Simulation summary

According to r2SCAN, IrSi (Pnma) has an average Bader charge of Ir of -1.32 e and an average Bader charge of Si of 1.32 e.